Calculated properties

compound	space group	case	theory	calculated energy band gap [eV]
MgSc2Se2Te2	#5	at the lattice parameters of MgAl2Se2Te2	r2SCAN meta-GGA	1.56